| Crystal | Space group | Case | Method | Work function [eV] |
|---|---|---|---|---|
| monoclinic V5Mo(110) surface | C2/m | 11.0 Å thick film | DFT (r2SCAN) | 3.9 |
| MoRuNi | P21/m | (010) surface, 10.6 Å film | DFT-PBEsol | 4.9 |